DFT results

Crystal, Symmetry, Method, Computed Eg [eV]
Cs2Cu2HgCl6, C2/m, HSE06 hybrid DFT, 1.29
La2AgGaTe5, Cmc21, HSE06 hybrid DFT, 0.92
NpPu4O10, I4/m, HSE06 hybrid DFT, 2.26
NaCSO3Cl3·H2O, P21/c, r²SCAN+rVV10, 5.01
Rb2CaVCl6, Fm-3m, HSE06 hybrid DFT, 4.27
CsLi7(P2O7)2, P-1, r2SCAN meta-GGA, 6.13
CoMn(PO4)2, P21/m, HSE06 hybrid DFT, 2.23
Ca3Ag3AsP2, P-62m, HSE06 hybrid DFT, 0.00